polar orthorhombic (Pca21) Hf0.5Zr0.5O2 with Y on 12.5% of the cation sites and Ta on 12.5% of the cation sites, stress-free, one quasi-random Hf12Zr12Y4Ta4O64 cell, uniform polarization reversal with the polar and spacer layers swapping roles | r²SCAN+rVV10 (remark: another path to the same state is lower) | V‡ per cation site: 36.10 Å^3 | calculated E$_{gap}$ (at the transition state): 4.57 eV
isolated Ir adatom on 2 ML of pseudomorphic Ir on Rh(111) | transition-state theory on PBEsol (remark: not checked against measurements; functionals disagree on its spin; the added element's arrangement is assumed) | adatom hop rate per path along the easy diffusion direction at 25 °C: 7e+06 s⁻¹ | adatom hop rate per path along the easy diffusion direction at 100 °C: 8.8e+07 s⁻¹ | adatom hop rate per path along the easy diffusion direction at 250 °C: 1.6e+09 s⁻¹ | adatom hop rate per path along the easy diffusion direction at 400 °C: 7.8e+09 s⁻¹
bare W(110), reaction HfI4 → HfI3* + I* at a full inhibitor layer of butanethiol (bound by BuSH → C4H9* + S* + ½ H2; 2.7 per nm²), less one molecule per cell,, 1.48 nm² cell, gas at 10 Pa | transition-state theory on optB88-vdW//r²SCAN+rVV10 (remark: not checked against measurements; from a constrained structure, not a true saddle; the inhibitors move aside, over an unknown barrier; the product can fall back, so it assumes a further step that takes 1 s; with estimated vibrations) | log₁₀ of the net reaction rate per surface site (s⁻¹) at 150 °C, side reactions ignored: 1.2 | log₁₀ of the net reaction rate per surface site (s⁻¹) at 250 °C, side reactions ignored: 1.1 | log₁₀ of the net reaction rate per surface site (s⁻¹) at 350 °C, side reactions ignored: 1.1
Si(100)-(2×1) with one OH and one H on each dimer, all OH on the same side of the dimer row, etch step (*Si)2(*SiH)Si(OH) + H2O(g) + H2O(g) → (*Si)(*SiH)Si(OH)2 + *SiH + H2O(g) (H2O breaking the Si-Si back bond, with a second H2O as the proton's relay), surface area of 1.18 nm² per cell | ωB97M-V//r²SCAN+rVV10 with a CCSD(T) cluster correction (remark: r2SCAN+rVV10 missed its lab check on barriers; a higher saddle may lie on the way) | E(TS) − E(adsorbed state): 1.93 eV | saddle-point energy relative to the separated reactants: 0.73 eV | activation energy of the reverse reaction, measured from the adsorbed products: 1.65 eV
amorphous SiCN:H dielectric whose H atomic fraction is 21% (represented by Si$_{46}$N$_{32}$C$_{26}$H$_{28}$), reaction Si-H + H2O → Si-OH + H2 of one molecule with one Si-H bond, cleavage of one typical 1.46 Å bond between the attacked Si (bonded to 1 H, 3 N) and H (bonded to 1 Si) | r²SCAN+rVV10 (remark: barely checked against measurements; the glass is a bond-switching model; this glass's gap and easiest reactions may be those of defects; probably about 0.2 eV too low, to judge by coupled cluster on molecules) | energy of the activated complex relative to the free gas and the bare glass: 1.64 eV
3C-SiC in F-43m, Cl on C's site, charge +3, no free-carrier scattering, 1e20 defects/cm³ | r²SCAN + T-matrix and Boltzmann transport (remark: this method missed its lab check on dopants that give free carriers; the defect's scattering is probably a little low; may not be converged in the phonon mesh) | decrease in the lattice contribution to the thermal conductivity at room temperature: 48 % | excess thermal resistivity at room temperature: 1.9 m K/kW
aqueous conversion of [TaO(C3H2O4)(OH)2(H2O)]⁻ (distorted octahedral, singlet, ligand bound by 2 carboxyl O) to [Ta(C3H2O4)(OH)4]⁻ (octahedral, singlet, ligand bound by 2 carboxyl O), balanced by liquid water; ligand, in any protonation state: malonate | PBE0-D3(BJ)/SMD//B3LYP-D4 with no outer waters (remark: not checked against measurements) | Gibbs energy change under standard-state conditions at 25 °C: -4.9 kJ/mol
the aqueous reaction Si(OH)3(CH3) + H3PO4 → CH4 + Si(OH)3(OP(O)(OH)2), undissociated molecules at 1 mol/L in pure water, no explicit solvent | PBE0-D3(BJ)/SMD//B3LYP-D4 (remark: checked against only a few measurements) | ΔG$_{rxn}$ at 25 °C: -86.7 kJ/mol
GaN in P6$_3$mc, no. 186, N vacancy at the threading screw (c-type) dislocation, Burgers vector b = [0001], ξ ∥ [0001], most stable core structure found, defect spacing of 10.4 Å along the dislocation line | HSE06 on r²SCAN geometries (remark: the same calculation in r2SCAN missed its lab check in Si) | defect–dislocation binding energy for q = +1, positive for attraction: 2.91 eV
cubic Sc$_2$O$_3$ in Ia$\bar{3}$, no. 206, $\mathrm{H_{i}}$, charge +1, C1 symmetry, local vibrational mode: the highest of 3, mainly a stretch of O-H | RPBE at r²SCAN's lattice (remark: rough, as the stretch pulls hard on its neighbours) | harmonic vibrational frequency: 2954 1/cm
the product complex of the gas-phase protolysis IrCl3 + HI → IrCl2I + HCl, triplet | r²SCAN-D4//ωB97X-D3(BJ) (remark: not checked against measurements; strong spin-orbit coupling is left out) | ΔH(298 K) relative to separated reactants: -95.4 kJ/mol
vacancy-compensated Sc-doped Hf$_{0.5}$Zr$_{0.5}$O$_2$ (monoclinic, P21/c) with 6.25% Sc on cation sites and 1.56% vacancies on O sites, Hf$_{15}$Zr$_{15}$Sc$_2$O$_{63}$ SQS supercell, one configuration, matched to the polar phase's (111) plane at -1% biaxial strain, own lowest-energy orientation | PBEsol (remark: not checked against measurements; the monoclinic phase is strongly distorted) | one third of the trace of the static dielectric tensor at fixed strain: 23.0 | ε$_{zz}$(0) at fixed strain, z along the film normal, long axis ≈55° and twofold axis ≈55° from z, z within its acute angle: 22.3 | orientationally averaged ε$_∞$: 5.09 | smallest principal static relative permittivity, strain-clamped: 17.0 | middle eigenvalue of the static dielectric tensor at fixed strain: 22.6 | highest principal static k value at fixed strain: 29.6
Pbca-HfO$_2$ (antipolar orthorhombic polymorph), polar-phase (011) in-plane lattice, ε$_∥$ = -1%, this phase in its lowest-energy epitaxial orientation | HSE06 on r²SCAN+rVV10 geometries (remark: not checked against measurements) | calculated E$_{gap}$: 6.10 eV
surface reaction CH$_3$C(CH)NCHCHN_ads → CH$_3$C(C)NCHCHN_ads + H_ads on NiAl(110), Al/Ni termination | optB88-vdW//rev-vdW-DF2 (remark: the same calculation in rev-vdW-DF2 missed its lab check) | transition-state energy relative to the adsorbed reactant: 0.85 eV
bare Ta(110), C atom (in C8H10O2Ru; bonded to 3 C and Ru; one of 2 alike) of the adsorbed product of the step Ru(dmbd)(CO)3 → Ru(dmbd)(CO)2* + CO* (dmbd = 2,3-dimethylbutadiene), coverage 0.81 per nm² | RPBE ΔSCF on r²SCAN+rVV10 geometries (remark: its lab check passed, but had no case like this; the product may have lower forms; a charge-transfer final state, so the main line may lie higher) | binding energy E$_b$ of the carbon 1s level with respect to the Fermi energy after calibration to one experimental line: 284.76 eV
decomposition step of surface-bound cyclic CH$_2$CH$_2$CH$_2$CH$_2$CH$_2$CH$_2$CHCH to cyclic CH$_2$CH$_2$CH$_2$CHCH$_2$CH$_2$CHCH plus adsorbed H on Ru(0001) | RPBE//rev-vdW-DF2 (remark: not checked against measurements) | ΔE$_r$ (each adsorbed species calculated separately): 0.66 eV
Co at the Σ9 (114)[1-10] symmetric tilt grain boundary in fcc Cu, substituting for Cu, 3.69 solute atoms per nm² | r²SCAN (remark: a lower structure may exist; the solute's site lies off the boundary plane) | minimum Co-Co internuclear distance: 2.53 Å | nearest-neighbour Co–Cu spacing (minimum): 2.60 Å | QTAIM (Bader) atomic charge of the Co solute: 0.20 e | dilation normal to the GB plane relative to the clean GB: 0.02 Å | magnetic moment of the Co solute: 1.91 μ_B
the reaction CH3NH2* → CH3* + NH2* on Si-terminated NbSi2(10-12) | harmonic transition-state theory on optB88-vdW//rev-vdW-DF2 (remark: the same calculation in rev-vdW-DF2 missed its lab check on barriers; the surface itself rearranges) | log10 of the forward rate constant in s⁻¹ at 200 °C: -1.6 | log10 of the forward rate constant in s⁻¹ at 300 °C: 1.2 | log10 of the forward rate constant in s⁻¹ at 400 °C: 3.2
reduced-density amorphous InGaZnO$_4$ (ρ = 5.53 g cm⁻³), O atom (bonded to 1 In and 2 Ga at 1.83 to 2.25 Å), melt-quench model no. 5, without defects | HSE06 on r²SCAN geometries (remark: such values missed their lab check; a learned potential made the glass) | ¹⁷O NMR quadrupolar coupling parameter C_Q: 5.36 MHz
gaseous TiCpBr, name: bromo(cyclopentadienyl)titanium | binary-encounter-Bethe (BEB) theory on Hartree-Fock orbitals with an ωB97M-V threshold (remark: not checked against measurements; Hartree-Fock's electronic state may differ from DFT's) | total electron impact ionisation cross-section at 50 eV: 17.4 Å² | total electron impact ionisation cross-section at 70 eV: 18.2 Å² | total electron impact ionisation cross-section at 100 eV: 17.5 Å² | total electron impact ionisation cross-section at 200 eV: 13.8 Å² | total electron impact ionisation cross-section at 500 eV: 8.04 Å² | total electron impact ionisation cross-section at 1000 eV: 4.87 Å²
2×1-reconstructed clean Si(001), reaction S (adatom) + Si (top layer) → S (top layer) + Si (adatom) (an adatom's exchange into the top layer), A = 2.36 nm² per surface cell | r²SCAN+rVV10 (remark: not checked against measurements; a bare dimer is flat rather than buckled in some state; its electronic state is in doubt) | forward activation energy: 2.01 eV | energy barrier of the reverse step: 0.86 eV
amorphous SiO$_2$ surface bearing 4.1 OH groups per nm², bis(ethylcyclopentadienyl)ruthenium adsorbed on a full inhibitor layer of 2,2,6,6-tetramethyl-3,5-heptanedione (enol) (bound by Hthd + OH* → C11H19O2* + H2O; 1.4 per nm²), less one molecule per cell,, cell footprint 1.45 nm², gas pressure set to 10 Pa | transition-state theory on r²SCAN+rVV10 (remark: not checked against measurements; one patch of a glass that a learned potential made; the slab has a lower form; with estimated vibrations) | base-10 logarithm of the equilibrium fractional coverage of the intact adsorbate at 250 °C, without reactions: -5.6
H$_3$PO$_4$-assisted attack of water on Si(OH)$_3$-OAl(OH)$_2$(H$_2$O) (a cluster representing aluminum silicate) that breaks the Si–O bond in aqueous solution, 3 additional explicit water molecules, 1 M etchant, associative mechanism | ωB97M-V/SMD//B3LYP-D4 (remark: this method missed its lab check; in ωB97M-V/SMD it lies below a neighboring minimum, so is no barrier from that side; includes the metal's uptake of water; the metal may hold too few waters; forms with a further bridge, which can be much lower, were left out) | ΔG‡(TS2, H transfer) measured from the separated reactants at 25 °C: 48.2 kJ/mol
2H-MoSe$_2$ (P63/mmc) substitutionally doped with rhenium to 5.0×10²⁰ cm⁻³ (3.12% of the molybdenum sites), bulk layered host at its undoped r2SCAN+rVV10 lattice constants, regularly spaced neutral dopants, without spin-orbit effects | r²SCAN on r²SCAN+rVV10 geometries (remark: not checked against measurements) | valence-band shift ΔE$_v$ relative to the undoped crystal, aligned at the host cores: -0.028 eV | Bloch spectral weight of the VB edge: 99 % | Re character of the VBM: 1.6 % | VBM spin splitting (minority − majority): 0.008 eV | CBM energy of the doped crystal relative to the pristine CBM, after alignment at the host cores: -0.049 eV | retained spectral weight at the conduction band minimum (CBM): 77 %
oxidative addition reaction Ru(C$_6$H$_6$) + CH$_3$OH → RuH(C$_6$H$_6$)(CH$_3$O) in the gas phase | CCSD(T)//ωB97X-D3(BJ) (ωB97X-V for some structures) (remark: the same calculation in ωB97M-V missed its lab check on activation energies; its basis overbinds saddles with such heavy atoms, so the barrier is probably too low) | enthalpy barrier at 298 K with respect to the free reactants on the singlet potential energy surface: -26.5 kJ/mol
Pd$_2$Si in P$\bar{6}$2m, no. 189, unsupported 1.12-nm-thick nanosheet with (10$\bar{1}$0) faces, made, 14-atomic-layer slab, both surfaces Pd-terminated, unrelaxed spacing of 0.34 Å to the subsurface Si layer, T = 300 K, transport along [0001] | RPBE on rescaled r²SCAN geometries (remark: not checked against measurements) | ballistic conductance divided by width (G$_b$/W): 5.30 G₀/nm | ballistic Landauer conductance per cross-sectional area G/A: 0.361 ×10¹⁵ S/m² | area-normalized ballistic conductance relative to bulk: 0.760 | electrical conductivity normalized to the bulk value for the same constant relaxation time: 0.527
amorphous oxide with a metal composition of In:Ga:Zn = 2:1:1, O atom (bonded to 3 In and 1 Zn at 1.89 to 2.22 Å), melt-quench model no. 5, without defects | r²SCAN (remark: such values missed their lab check; a learned potential made the glass) | ¹⁷O NMR quadrupolar coupling parameter C_Q: 1.60 MHz | quadrupolar asymmetry: 0.81
gaseous MoCl4(OtBu), name: (tert-butoxo)tetrachloromolybdenum | ωB97X-D3(BJ) | zero-point vibrational energy (ZPVE): 3.599 eV
an isolated pair of neutral Zn and W atoms, lowest electronic state found, relative to the separate atoms | scalar-relativistic CCSD(T) (remark: not checked against measurements) | pair interaction energy at an interatomic distance of 0.35 Å: 7797.7 eV | pair interaction energy at an interatomic distance of 0.8 Å: 434.1 eV | pair interaction energy at an interatomic distance of 0.9 Å: 259.5 eV
AlN, $\mathrm{Cr_{i}}$, in the energetically most favorable arrangement on its migration route | r²SCAN (remark: not checked against measurements) | defect relaxation volume for q = 0: 8.3 Å^3
monoclinic (P21/c) HfO2 with Sn on 18.8% of the cation sites, stress-free, one quasi-random Hf26Sn6O64 cell | r²SCAN (remark: not checked against measurements) | orientationally averaged ε$_∞$: 4.51
AlMe2Cl adsorbed on diamond(100)-(2×1), with one H on each dimer atom, non-dissociative adsorption, θ = 0.99 nm⁻² | RPA@PBEsol//r²SCAN+rVV10 (remark: not checked against measurements; counts from the monomer, though the vapour can be largely dimers) | adsorption energy, defined as E(adsorbate/surface) − E(surface) − E(free adsorbate): -0.30 eV